[HSE06] α-aluminium oxide (R-3c), S-on-O substitution (SO), charge state +4, S relaxed off-center, resembling an interstitial–vacancy pair: minimum principal value of the onsite force-constant tensor Φ_ii of the sulfur atom = 23.0 eV/Å², on-site force constant of S along the intermediate principal axis = 35.5 eV/Å², on-site force constant of S along the stiffest direction = 36.7 eV/Å²